Simulation summary

hexagonal La2O3, V_O center, charge -1, spin 1/2, on the O site with 6 La at a mean 2.73 Å, about C3v symmetry, nucleus: La with 6 O at 2.34 to 2.73 Å, 6.13 Å from the atom with the most spin, mean of 3 alike / r2SCAN on HSE06 geometries (remark: hardly checked against measurements for such a metal; this charge is never the stable one; the defect's images may have set the spin's place; the orbital term is left out, and may be large; the isotropic part lacks core polarization) / ¹³⁹La Fermi contact hyperfine coupling -7.67 MHz / anisotropic ¹³⁹La hyperfine coupling constant b (A∥ = a + 2b) -0.72 MHz